According to r2SCAN+rVV10, La2C (R-3m) has a mean atomic volume of 28 A^3/atom.
According to HSE, KCu2NbS4 (Ama2) has a theoretical direct band gap of 2.76 eV.
According to HSE, half-Heusler NiYSb has a theoretical direct band gap of 1.50 eV and a theoretical band gap in the presence of spin-orbit coupling of 0.38 eV.
At the r²SCAN level, the (103) surface of Ti2Ru (I4/mmm) shows a γ_surf of 2.4 J/m^2.
At the r²SCAN level, Sc30Ti6N36Cl (P1) (no spin) shows a ρ of 4.40 g/cm³, a cohesive energy of 6.43 eV per atom and a density of states at the Fermi level of 0.137 per eV per atom.
At the r²SCAN level, NaPrO2 (I41/amd) (remark: 4f levels left out) shows a theoretical band gap of 3.9 eV.
At the GGA-PBEsol level, hexagonal Ti₂Hf₃Ge₃ (P6₃/mcm, No. 193) shows a magnetic moment of 0.0 μB per atom.
At the r2SCAN+rVV10, against HSE06's band edges level, an Al interstitial (Alᵢ) in orthorhombic HoSeBr (Pmmn, No. 59) (remark: 4f levels left out) shows a deepest defect energy level (above the VBM or below the CBM, whichever is closer) of 1.43 eV.
At the r²SCAN level, Na4WO5 (P-1) shows a ρ of 4.98 g/cm³, an energy above the lowest-energy combination of other phases of -131 meV atom⁻¹ and a cohesive energy of 4.82 eV per atom.
According to r2SCAN+U+rVV10, triclinic Cr₈CoMg₃F₄₈ (P1̄, No. 2) (remark: the magnetic order is undecided) has a maximum local magnetic moment of 3.11 Bohr magnetons, a saturation magnetization of 0.08 T, a spin polarization ratio at the Fermi energy (absolute value) of 100 % and an energy gain of the FM state over the most stable alternative spin configuration of -5 meV per magnetic atom.
At the r²SCAN level, HfTi2N3 (Immm) shows a formation energy from the elements of -1.9 eV per atom.
According to r2SCAN+rVV10, trigonal CdPb₂Br₆ (P3̄, No. 147) has a theoretical band gap of 3.4 eV.
At the r²SCAN level, monoclinic PdNiSi₂ (P2₁/m, No. 11) shows a bulk modulus of 173 GPa.
At the r²SCAN level, Sc2Rh6P (Fm-3m) shows a shear modulus μ of 65 GPa and a Young's modulus of 175 GPa.
At the DD-r2SCANH with spin-orbit coupling level, monoclinic YP₅ (P2₁/m, No. 11) shows a theoretical band gap of 0.7 eV.
According to the study of doping limits (r2SCAN, against HSE06's band edges), monoclinic MoNa₃N₃ (Cc, No. 9) has an n-type Fermi-level limit below E_C of -0.79 eV.